First-principles data

We ran r2SCAN+rVV10 on rev-vdW-DF2 geometries on an ordered monolayer of the phosphonic acid C12H27O3P (R-PO(OH)2 → RPO3H* + H*, R = dodecyl, H* on a surface anion) on bare MgO(100) (3.25 molecules per nm², 2 per cell) (remark: not checked against measurements) and found that its energy of reaction per attached molecule starting from the unfunctionalised substrate and the gas (negative if downhill) is -3.31 eV. We ran HSE on Li on Ga's site next to Si on Ga's site in beta-Ga2O3 [C2/m] (charge +1, spin 1, on the Ga site with 4 O at a mean 1.84 Å and the Ga site with 4 O at a mean 1.84 Å, about C1 symmetry, nucleus: O with 2 Ga at 1.90 to 2.01 Å and 1 Li at 1.95 Å, 2.95 Å from the atom with the most spin) and found that its p-orbital spin population in the atom's PAW sphere is 0.674 electrons. When an In atom (bonded to 6 O at 2.10 to 2.46 Å) in a-InGaZnO (In:Ga:Zn = 1:1:4) (defect-free, quenched sample 5) is calculated with LAK on r2SCAN geometries (remark: such values missed their lab check, which had only other elements; a learned potential made the glass), the ¹¹⁵In quadrupolar coupling constant C_Q is 202 MHz. When an O atom (in OH; bonded to H, and to Si of the surface; accepting an H bond from O) of reacted O3 (split into OH (with H from the slab, on Si) and HO2 (with H from the slab, on Si)) on α-cristobalite SiO₂(101) with 4.9 Si-H groups per nm² (coverage 0.61 per nm²) is calculated with PBEsol ΔSCF on r2SCAN+rVV10 geometries (remark: its lab check passed, but had no case like this; other products may be lower), the O 1s binding energy (referenced to the vacuum level of the adsorbate-free surface, calibrated to one measured line) is 538.68 eV and the O 1s binding energy shift relative to the substrate peak is 0.97 eV. We ran LC-ωPBE-D3(BJ)/SMD//B3LYP-D4 on the aqueous cleavage of the Si-Ge bond of Si(GeH3)(OH)2-GeH3 (a cluster model of SiGe) by HF (no further explicit waters, etchant at 1 mol/L, direct path with no adduct) (remark: this method missed its lab check) and found that its ΔG(separated reactants → reactant complex) at 25 °C is 4.4 kJ/mol, its ΔG‡ relative to separated reactants (Si-F forming, Si-Ge breaking, H transfer, 25 °C) is 159.5 kJ/mol and its Gibbs free energy change from the separated reactants to the product complex at 25 °C is -112.4 kJ/mol. When the reaction Si2H6* → SiH3SiH2* + H* on Si-terminated CoSi2(111) precovered with 2.7 Me-amd per nm² (1.49 nm² cell, Me-amd: N,N'-dimethylacetamidinate) is calculated with r2SCAN+rVV10//rev-vdW-DF2 (remark: not checked against measurements; the layer rearranges into a lower form than its reference; the layer rearranges into a higher form than its reference, and a lower one may exist; the layer has a lower arrangement that the search missed), the ΔE_rxn (species adsorbed separately) is -0.65 eV. We ran r2SCAN+rVV10 on a C atom (in C7H11HfN; bonded to 3 H and N; one of 2 alike) of the adsorbed product of the step O-H* + O-Hf(C5H5)(NMe2)2* → (O)2Hf(C5H5)(NMe2)* + HNMe2 (earlier: HfCp(NMe2)3 binds at O-H and loses NMe2 as HNMe2) on hydroxylated monoclinic ZrO2(001), with 7.5 bridging OH per nm² (coverage 0.93 per nm²) (remark: the product may have lower forms) and found that its shortest C–H bond is 1.09 Å, its longest C–H bond length is 1.10 Å, its d(C–N) is 1.47 Å and its Δz above the uppermost heavy atom of the adsorbate-free surface is 2.2 Å. We ran RPBE on C diffusion along the fcc Ir Σ3[1-10](112) STGB (remark: the same calculation in r2SCAN missed its lab check) and found that its activation energy for diffusion along [1-10] (including any defect formation energy) is 0.41 eV, its activation energy for diffusion along [11-1] (including any defect formation energy) is 1.64 eV, its activation energy in the easiest direction minus the bulk value is -1.08 eV and its minimum Qgb plus segregation energy, relative to lattice diffusion is -2.00 eV. When gaseous CuCl(C2H4) (name: chloro(ethylene)copper) is calculated with G0W0@ωB97X-D3(BJ)//ωB97X-D3(BJ) (remark: not checked against measurements), the binding energy of occupied level 7, counted from the highest, with levels of like energy grouped is 11.4 eV, the binding energy of occupied level 8, counted from the highest, with levels of like energy grouped is 13.3 eV, the binding energy of occupied level 9, counted from the highest, with levels of like energy grouped is 14.6 eV, the binding energy of occupied level 10, counted from the highest, with levels of like energy grouped is 16.5 eV, the binding energy of occupied level 11, counted from the highest, with levels of like energy grouped is 17.9 eV and the binding energy of occupied level 12, counted from the highest, with levels of like energy grouped is 21.2 eV. When a Cr-for-Ti substitution in anatase (titanium(IV) oxide) (charge 0, spin 1, about C2v symmetry, nucleus: O with 3 Ti at 1.93 to 1.98 Å, 3.8 Å from the atom with the most spin, mean of 4 alike) is calculated with PBEsol on HSE06 geometries, the isotropic part of the ¹⁷O hyperfine tensor is 0.27 MHz, the A_dip(¹⁷O) (A∥ = A_iso + 2A_dip) is 0.25 MHz, the ¹⁷O CQ is -0.89 MHz and the spin density integrated over the atom's Voronoi cell is -0.003 electrons. We ran r2SCAN+rVV10 on the reaction CH3(g) + H* → CH4(g) (abstraction by a radical) at a surface N atom on AlN (000-1) surface, H-covered (H on three top atoms in four, 1.00 nm² cell) and found that its ZPVE correction to ΔE‡ referenced to the adsorbed reactants is -0.08 eV, its zero-point energy of the transition state relative to that of the isolated reactants is -0.04 eV, its ΔE_ZPE for reactant adsorption before reaction is 0.04 eV and its change in zero-point energy from isolated reactants to isolated products is 0.09 eV. We ran RPBE//rev-vdW-DF2 on the reaction CH3CH2I* → CH2CH2I* + H* on Mo(110) precovered with 5.3 Br per nm² (1.12 nm² cell) (remark: the layer rearranges into a higher form than its reference, and a lower one may exist; any barrier to entering the layer is left out; the saddle is mainly another motion than the bond's breaking; further bonds break past the saddle; the top lies below the separated reactants or products) and found that its apparent activation energy relative to the gas-phase reactant is 0.62 eV. When a Br atom (bonded to Ti of the surface; one of 2 alike) of reacted Br2 (split into 2 × Br (on Ti)) on clean TiN(100) surface (coverage 0.86 per nm²) is calculated with r2SCAN ΔSCF on r2SCAN+rVV10 geometries (remark: not checked against measurements; other products may be lower), the Br 3d5/2 XPS BE shift (ref. Br bonded to Br in Br₂ gas, adsorbate-free surface WF added) is -6.40 eV, the initial-state term of ΔEB(Br 3d5/2) relative to Br bonded to Br in gaseous Br₂ (adsorbate-free work function φ added to the surface EB) is -3.84 eV and the final-state contribution ΔE_final to the Br 3d5/2 BE shift from Br bonded to a neighboring Br in gaseous Br₂ (vacuum-referenced by adding the adsorbate-free surface's work function) is -2.56 eV. When the gas-phase dissociation Nb(SiMe3)Cl4 → NbCl4 + SiMe3 is calculated with B2GP-PLYP-D3(BJ)//ωB97X-D3(BJ) (remark: not checked against measurements), the energy required to break the bond at T = 0 K is 1.80 eV. We ran harmonic transition-state theory on RPBE//rev-vdW-DF2 on Cl transfer to the surface (SiHCl₃* → SiHCl₂* + Cl*) on the Si-terminated Mo₃Si(110) slab with a preadsorbed I layer of 5.9 atoms nm⁻² (1.35 nm² cell) (remark: an adsorbed state may be short-lived; the layer rearranges into a higher form than its reference, and a lower one may exist; only an estimate, as no saddle converged) and found that its log10 of the reverse reaction rate per site in s⁻¹ at unit coverages and 300 °C is 10.2. We ran rev-vdW-DF2 on 5-layer MoS₂ in the AbA CaC AbA BaB AcA stacking sequence (sites lettered from the bottom, anions in capitals) (remark: not checked against measurements; this method probably binds layers somewhat too strongly) and found that its layer-layer binding energy per vdW interface is 22.68 meV Å⁻². When a Ga atom (bonded to 4 O at 1.80 to 1.88 Å) in amorphous ternary oxide containing gallium and zinc in a mole ratio of 1 to 1 (defect-free, quenched sample 3) is calculated with r2SCAN with semicore states (remark: such values missed their lab check; a learned potential made the glass), the C_Q(⁷¹Ga) is 15.2 MHz. When the reaction RhCl* + H* → Rh* + HCl* on Rh(100) is calculated with rev-vdW-DF2 (remark: this method missed its lab check; freeing the products takes more than this barrier; no saddle, and the path may rise further; a reactant or product has no intact minimum), the maximum energy along the proposed reaction path, relative to the separately adsorbed reactants is 1.52 eV. We ran r2SCAN+rVV10 on a top Pb atom (originally bonded to 7 F) carrying 2 NH3 on β-PbF2(111) (1.35 nm² cell) (remark: a state may be metastable) and found that its Bader net atomic charge (NAC) of Pb is 1.54 e, its combined Bader charge of the ligands is 0.12 e, its Pb atom outward displacement is 0.44 Å, its minimum bond length of the Pb atom to the surface is 2.40 Å and its number of surface atoms still bonded to the Pb atom is 3. We ran GGA-PBEsol on randomly distributed Ge_Cu substitutional defects in copper [Fm-3m, #225] (12.0 per 100 lattice sites) and found that its g(EF), electronic density of states per atom at the Fermi level is 0.30 states/(eV atom). We ran r2SCAN-D4/SMD//B3LYP-D4 on H₃O⁺-assisted cleavage of the Ge–Si bond by HF in water for the GeH₂(OH)-SiH₃ cluster model of SiGe (3 further explicit waters, etchant at 1 mol/L, its parts already together, direct path with no adduct) (remark: this method missed its lab check; ωB97M-V's barriers for Ge and SiGe are far above those from measured etch rates) and found that its activation free energy at 25 °C (largest rise from the reactants or any earlier minimum) is 159.8 kJ/mol and its log10(k_Eyring/s⁻¹) per bond at 25 °C with 1 mol/L pre-associated etchant is -15.2. We ran r2SCAN + harmonic transition-state theory on a vacant O site near the interface between SiO₂ and relaxed Si₀.₅Ge₀.₅(001) (0.1 Å into the Si0.5Ge0.5 from interface 1, total charge 0, reaction: Si-Si + H2 → Si-H + H-Si) (remark: one path at one site in one model; the reactants have a lower arrangement; only H's modes are counted; no tunnelling; not checked against measurements) and found that its forward kinetic isotope effect, kH/kD, at 125 °C is 3.0 and its forward kinetic isotope effect, kH/kD, at 400 °C is 2.3. We ran HSE06 ΔSCF on a Hf atom (bonded to 5 O at 2.00 to 2.63 Å and 1 Hf at 3.24 Å; 1.7 Å from the defect's centre; 1.1 Å into the monoclinic HfO2 from the interface) at an O vacancy (charge 0; 0.7 Å into the monoclinic HfO2 from the interface) in a stack of monoclinic HfO₂(001) slab supported on non-crystalline SiO₂ (remark: atoms' shifts narrowly missed their lab check; one small model of the interface; the frozen core made Hf's shifts 21% too large in test molecules) and found that its ΔBE (Hf 4f, same atom, with defect minus without) is -0.59 eV. We ran rev-vdW-DF2 on substitutional Hf at the Ti site 4.6 Å below the Si/Ti-terminated C54-TiSi₂(131) surface (axes a < b < c) and found that its height of Hf relative to the top atomic plane of the clean surface is -4.56 Å, its distance of Hf from the ideal lattice position is 0.03 Å, its distance between Hf and the closest Si atom is 2.61 Å, its distance between Hf and the closest Ti atom is 3.20 Å, its AIM atomic charge q_Hf is 1.15 e and its maximal displacement magnitude among host atoms is 0.10 Å.